Crystal, Case, Theory, Remark, Result
elementary step *HF → *F + *H on the Al/Ru-terminated (110) surface of RuAl, -, optB88-vdW//rev-vdW-DF2, not checked against measurements, reaction energy (each species adsorbed separately) -1.30 eV
Ni(111) with a terrace Br coverage of 1.2 nm⁻², "etch step *Ni + *Br → NiBr(g) (the Ni is an adatom, and takes Br from the terrace), lateral cell area of 0.83 nm²", RPBE//r2SCAN+rVV10, not checked against measurements, "reaction energy (to the adsorbed products, before desorption) -0.16 eV"
reaction iPr-amd* → CH3CH(CH2)NC(CH3)NCH(CH3)CH3* + H* on Ni/Si-terminated NiSi(010) (axes b < a < c), "iPr-amd: N,N'-diisopropylacetamidinate", optB88-vdW//rev-vdW-DF2, not checked against measurements, reaction energy (each species adsorbed separately) -0.45 eV
"conversion of cyclo[CH(SiCl3)CHCHCHCH]* to cyclo[CH(SiCl2)CHCHCHCH]* plus Cl* on the (210)-oriented, Si-terminated HfSi slab (axes b < c < a)", -, rev-vdW-DF2, not checked against measurements, reaction energy (each species adsorbed separately) -2.07 eV
"cyclopentadienyl dissociation to cyclo[CCHCHCHCH] + H on Ti5Si3(0001) (Si/Ti-terminated, all species adsorbed)", -, r2SCAN+rVV10//rev-vdW-DF2, "not checked against measurements; run without spin, with rev-vdW-DF2's change with spin added; the program warned about an electronic state", reaction energy (each species adsorbed separately) -1.01 eV
dissociation of adsorbed CHN(CH)CH2CH2N into adsorbed CHN(CH)CH2CHN and H on the Co/Si-terminated CoSi2(110) surface, -, rev-vdW-DF2, not checked against measurements, reaction energy (each species adsorbed separately) 0.90 eV
borosilicate glass with four B to 15 Si (modelled as Si30B8O72), "reaction B-O + H2 → B-H + H-O of one molecule with one B-O bond, at one 1.37 Å bond picked for a low transition state, with the attacked B bonded to 3 O, and the leaving O to 1 B and 1 Si at an angle of 124° to the bond", PBE0-D3(BJ) on r2SCAN+rVV10 geometries, the same calculation in r2SCAN+rVV10 missed its lab check on reaction energies; the glass is a bond-switching model, "reaction energy (from the free gas and the empty glass, negative if favourable) 0.60 eV"
Si0.5Ge0.5(100)(2×1) with two H per dimer (one on each atom), "etch step H(g) → H (on the site's neighbour Si), with the surface's Ge-Si parted (the first reaction of H• near the Si-Si back bond of (*GeH)(*Si)2SiH), near the site: one Si that starts bonded to Si at 2.35, Ge at 2.38, Ge at 2.40 and Ge at 2.41 Å, 1.22 nm² cell", r2SCAN+rVV10, not checked against measurements; one random arrangement of the alloy, reaction energy (from the separated reactants to the product) -1.19 eV
reaction Ni(CH2CHCH2)(Cp)* + H* → Ni(CH2CHCH2)* + CpH* on Al-terminated Ni2Al3(10-11), -, r2SCAN+rVV10//rev-vdW-DF2, this method puts whole depositions too far uphill, reaction energy (each species adsorbed separately) -2.77 eV
Ta(CH3)2Cl2(ads) → Ta(CH3)Cl2(ads) + CH3(ads) on ε-TaN(10-11) (N termination), -, optB88-vdW//rev-vdW-DF2, this method puts whole depositions too far uphill, reaction energy (each species adsorbed separately) -0.69 eV
a-La2Hf2O7, "reaction La-O + HF → La-F + H-O of one molecule with one La-O bond, average of 3 typical bonds", rev-vdW-DF2 on r2SCAN+rVV10 geometries, the same calculation in r2SCAN+rVV10 missed its lab check on reaction energies; a learned potential made the glass; the search is unsure in glasses with a metal; at some sites the attacked bond doesn't fully break, "reaction energy (from the free gas and the empty glass, negative if favourable) -0.61 eV"
"fluorinated β-Ga2O3(010), with 11.6 F per nm²", "ligand transfer F* + AlCl(CH3)2 → Cl* + AlF(CH3)2, which hands Cl to a top Ga atom (originally bonded to 3 F and 2 O), 1.37 nm² cell", rev-vdW-DF2//r2SCAN+rVV10, "not checked against measurements; the ligand ends on another atom; the surface is metastable, as it has a lower form", reaction energy (from the separated reactants to the separated products) -0.58 eV; desorption energy of the gaseous product 1.33 eV
elementary step CH3OH* + F* ⟶ CH3O* + HF* on F-precovered Mo(321) at 10.8 F per nm², simulation cell of 1.11 nm² in the surface plane, r2SCAN+rVV10//rev-vdW-DF2, not checked against measurements, reaction energy (each species adsorbed separately) -0.13 eV
the reaction Zr(cyclo[C(CH3)CHCCHCH])(MeCp)* → Zr(MeCp)* + cyclo[C(CH3)CHCCHCH]* on Al-terminated D023-ZrAl3(110), -, RPBE//rev-vdW-DF2, "this method puts whole depositions too far uphill; an adsorbate's ring lies on the surface, and has nearly left its metal", reaction energy (each species adsorbed separately) -0.12 eV
a-SiO2 surface with an areal OH density of 4.1 × 10¹⁴ cm⁻², "reaction O-H* + O-As(NMe2)2* → (O)2As(NMe2)* + HNMe2 (later ligand exchange; following O-H* + As(NMe2)3 → O-As(NMe2)2* + HNMe2; the grafted As is bonded to one O of the surface), periodic cell with a 1.45 nm² cross section", r2SCAN+rVV10, not checked against measurements; one patch of a glass that a learned potential made, "reaction energy (to the separated products) 0.61 eV; reaction energy (to the adsorbed products, before desorption) 0.28 eV; desorption energy of the gaseous product 0.32 eV"
CHOH* fragmentation step giving CH* + OH* on an Ir(100) slab, -, optB88-vdW//rev-vdW-DF2, not checked against measurements, reaction energy (each species adsorbed separately) -0.79 eV